Calculated properties

crystal; space group; case; theory; remark; result
gas-phase dissociation InMe3(PMe3)⁻ (in loosely held pieces) → InMe2(PMe3) + CH3⁻; -; -; ωB97M-V//ωB97X-D3(BJ); "not checked against measurements; the ion is at best metastable; a dipole-bound anion wouldn't show in this basis"; dissociation energy at 0 K 2.53 eV
reaction Al(CH3CH(CH2)CH3)* → Al* + CH3CH(CH2)CH3* on Al/Sc-terminated Al3Sc(111) precovered with 13.8 Al per nm²; -; 1.16 nm² surface supercell; RPBE//rev-vdW-DF2; this method puts whole depositions too far uphill; reaction energy (each species adsorbed separately) 0.63 eV
indium tantalum sulfide (InTaS2); P-6m2, #187; -; r2SCAN + Boltzmann transport with electron-phonon scattering; this method missed its lab check; "phonon-limited resistivity at 295 K (along a) 39.6 μΩ cm; phonon-limited resistivity at 295 K (along c) 54.2 μΩ cm; phonon-limited resistivity at 295 K (from the conductivity's mean over directions) 43.5 μΩ cm; electron mean free path at 295 K, as ρλ over the phonon-limited resistivity 5.30 nm"
W(110) (clean surface); -; "surface W atom (bonded to 10 W, and to O and C of the adsorbate; level with the adsorbate-free surface's top heavy atom; one of 3 alike) beside the adsorbed product of the step W(CO)6 → W(CO)5* + CO*, θ = 0.88 nm⁻²"; r2SCAN on r2SCAN+rVV10 geometries; the product may have lower forms; "Bader charge of W (ground state) 0.38 e; Bader charge of W (with the core hole, counting its charge) -0.19 e; range of the initial-state W 4f7/2 shifts over the like atoms (highest less lowest) 0.22 eV"